Calculated properties

## In3AlAs4 (Cm), Ti substituting for Al (site 2 of 2), 1 in 6
DSH results
theoretical widest gap near the Fermi level: 1.002 eV
theoretical gap between filled and empty levels: 1.002 eV
net spin moment of the cell: 1 μB
largest spin moment on one atom: 0.940 μB